First-principles data

| Formula | Space group | System | Functional | Remark | Result |
|---|---|---|---|---|---|
| Ru2P (010) surface | Pnma, no. 62 | 5.8 Å thick film | PBE | doubtful: it includes the strain energy of another functional's geometry | E_surf 2.0 J m⁻² |
| MoAl5 (10-10) surface | P6322, no. 182 | 8.5 Å thick film | r²SCAN+rVV10 | - | computed bandgap 0.0 eV |
| ordered In0.6Ga0.4P0.6As0.4 (11-20) surface | R3m, no. 160 | 8.2 Å thick film | HSEsol | - | conduction band minimum below the vacuum level 3.8 eV |
| AlSc2N3 | Immm, no. 71 | - | PBE | - | formation enthalpy -1.6 eV atom⁻¹ |